First-principles data

Calculations on Zr on Hf's site in monoclinic HfO2 (P21/c) (in its lowest form at each charge) with r²SCAN (remark: the supercell may bias an open shell's anisotropy; not checked against measurements) yield a lowest of the three principal elastic dipole components, charge -1, Fermi level pinned to the VBM (positive = lattice dilation) of 1.3 eV, an intermediate principal value of the elastic dipole tensor (positive = expansive) for charge state -1, Fermi level at the VBM of 2.0 eV and a most positive principal value of the elastic dipole tensor for charge state -1, Fermi level pinned at the VBM (positive for an expansive defect) of 8.0 eV.